DFT results

DFT (r2SCAN) gives a Nb substitutional on Ge (NbGe) in ilmenite-type ZnGeO3 (R-3, no. 148) (12.5% Nb) a cell spin magnetic moment of 0.926 Bohr magnetons and a largest single-site spin moment (m_max) of 0.490 Bohr magnetons.
mBEEF gives a Ru substitutional on Ni (RuNi) in δ-Al3Ni2 (P-3m1, no. 164) (1 in 12) an electronic DOS in a window of about ±0.4 eV centered on the Fermi energy of 0.318 states/eV per atom.
DFT (r2SCAN) gives intermetallic MgRu2Sn2(100) (P4/mbm, no. 127) (11.2 Å film) a calculated E_g of 0.00 eV.
HISS+SOC gives an ultrathin sheet of ZrPt4S5Se5 (Cm, no. 8) (1 layer) a calculated E_g^dir of 2.170 eV.
vdW-DF2 gives intermetallic CrMnAl2(110) (P4mm, no. 99) (4.1 Å film) an electronic DOS in a window of about ±0.2 eV centered on the Fermi energy of 1.011 states/eV per atom, a near-E_F spin polarization of 17.60 % and a largest single-site spin moment (m_max) of 0.404 Bohr magnetons.
HSE12s gives a Te substitutional on As (TeAs) (next to 1 Al and 3 Ga) in Ga2Al4N3As3 (P3m1, no. 156) (1 in 9) an electronic DOS in a window of about ±0.4 eV centered on the Fermi energy of 0.094 states/eV per atom.
WC gives the (010) surface of YAsSe (Pnma) (3.9 Å film) (remark: doubtful: it includes the strain energy of another functional's geometry) a surface energy σ of 0.69 J/m^2.
rVV10 predicts that the zirconium titanium tin selenide ZrTi2SnSe8 (C2/m, no. 12) has a bulk modulus B of 36 GPa.
DFT-LDA predicts that Ca2CoC2N2 (Ibam, no. 72) has an electronic DOS in a window of about ±0.4 eV centered on the Fermi energy of 0.292 states/eV per atom.
HISS gives the (11-20) surface of Sc2N (P63mc) (4.8 Å film) (remark: doubtful: it includes the strain energy of another functional's geometry) a surface energy σ of 1.76 J/m^2.
DFT (PBEsol) predicts that a neutral Sc vacancy (site 2 of 2) in Sc2In3Ga3N8 (Cm) (32-atom cell, from the pure elements) (remark: doubtful: the cell, or its vacuum, may be too small for this result) has an E_f of 8.95 eV.
DFT (PBEsol) predicts that CaBiSbO4 (Cm, no. 8) (remark: doubtful) has a hole conductivity effective mass (directional harmonic mean) of 2.035 m₀.
DFT (PBEsol) predicts that intermetallic Ca3Au4 (R-3, no. 148) has an electronic DOS in a window of about ±0.4 eV centered on the Fermi energy of 0.432 states/eV per atom.
DFT (r2SCAN) gives intermetallic NbWMo2(010) (Immm, no. 71) (9.0 Å film) an avg. NN distance r_NN of 2.697 angstrom, a film thickness t from the outermost nuclear positions of 6.817 angstrom and a minimum interatomic distance of 2.662 angstrom.
DFT (r2SCAN) predicts that neutral Au on the La site (AuLa) in intermetallic La2PtAu3Al4 (P-4m2, no. 115) (30-atom cell) has an electronic DOS in a window of about ±0.4 eV centered on the Fermi energy of 0.472 states/eV per atom.
r²SCAN+D3(BJ)-ATM+SOC gives the (110) surface plane of calcium copper arsenide CaCuAs (I4_1md, no. 109) (7.2 Å film) an electron affinity of 3.48 eV.
SCAN+rVV10 predicts that a Pb substitutional on Ga (PbGa) (site 2 of 4) in δ-GaSe (1 in 24) (remark: doubtful) has a cell spin magnetic moment of 0.195 Bohr magnetons and a largest single-site spin moment (m_max) of 0.028 Bohr magnetons.
PBEsol+SOC predicts that the magnesium scandium tin silicide MgSc2SnSi (Pmc2_1, no. 26) has an electronic DOS in a window of about ±0.4 eV centered on the Fermi energy of 0.464 states/eV per atom.
hybrid DFT (HSE06) predicts that a Mo substitutional on Ta (MoTa) in tantalum niobium silicide TaNbSi (Fmmm, no. 69) (1 in 12) has an electronic DOS in a window of about ±0.4 eV centered on the Fermi energy of 0.478 states/eV per atom.
hybrid DFT (HSE06) predicts that a (11-20)-cut slab of barium strontium platinum silicide BaSrPtSi (about 11 Å thick (on the ordered crystal's own axes), with Ca for the outermost Ba) has a calculated E_g of 0.00 eV.
DFT-LDA gives the (100) surface plane of niobium germanide Nb3Ge2 (P4/mbm, no. 127) (13.6 Å film) (remark: doubtful: it includes the strain energy of another functional's geometry) a surface energy σ of 2.44 J/m^2.
hybrid DFT (HSE06) gives the (001) surface plane of lanthanum gold sulfide LaAuS2 (Pmma, no. 51) (11.5 Å film) a calculated E_g of 1.53 eV.
DFT (r2SCAN) gives the barium magnesium silicide Ba2Mg5Si3 (P4mm, no. 99) a lattice parameter a of 4.647 angstrom, a c of 11.81 angstrom, a mass per unit volume of 3.127 g/cm3, an avg. NN distance r_NN of 2.854 angstrom and an average distance between Ba and its 12 nearest neighbours of 3.556 angstrom.
SCAN predicts that Br substituting for Te in wurtzite MgTe (P63mc) (1 in 18) has a calculated maximum gap around the Fermi energy of 2.709 eV and a calculated electronic gap between occupied and empty levels of 0.000 eV. When undoped MgTe (β, wurtzite, P63mc) is measured, the band gap is 3.49 eV (direct).
PET-OMat-S+D3(BJ) (machine-learned potential) gives Sn2GeS2Se4 (C2/m, no. 12) (remark: without LO-TO splitting) an ω_max(Γ) of 301 1/cm.
DFT (r2SCAN) gives the zirconium titanium oxide Zr5Ti3O4 (Cm, no. 8) a mass per unit volume of 6.258 g/cm3, an avg. NN distance r_NN of 2.222 angstrom, a lattice parameter a of 10.92 angstrom, a cell length b of 6.343 angstrom, a c of 5.086 angstrom and a conventional unit-cell parameter β of 90.57 degrees.
DFT (PBEsol) gives CaBiO3 (R-3) a Hill shear modulus of 53.79 GPa, a VRH Young's modulus of 139.0 GPa, a second-order elastic constant C11 of 208.4 GPa, a second-order elastic constant C12 of 96.23 GPa, a second-order elastic constant C13 of 70.85 GPa and a second-order elastic constant C33 of 139.5 GPa.
N12 gives a Ga substitutional on Sn (GaSn) in tin titanium oxide SnTiO3 (P-1, no. 2) (1 in 6) a cell spin magnetic moment of 0.905 Bohr magnetons and a largest single-site spin moment (m_max) of 0.284 Bohr magnetons.
hybrid DFT (HSE06) gives a neutral vacant Zr site (VZr) (site 2 of 4) in calcium lead zirconium oxide CaPb3Zr4O12 (P1, no. 1) (40-atom cell) a calculated maximum gap around the Fermi energy of 2.326 eV and a calculated electronic gap between occupied and empty levels of 2.326 eV.
DFT (r2SCAN) predicts that the iron cobalt silicide FeCoSi (P-62m, no. 189) has a lattice parameter a of 5.914 angstrom and a c of 3.377 angstrom.
SevenNet-0 (machine-learned potential) predicts that a neutral vacant Pu site (VPu) in C15 PuPt2 (24-atom cell, Pt-rich) has an E_f of -3.11 eV.
optB86b-vdW gives a Sb substitutional on Ta (SbTa) in tantalum nitride Ta4N5 (I4/m, no. 87) (25% Sb) an electronic DOS in a window of about ±0.4 eV centered on the Fermi energy of 0.257 states/eV per atom.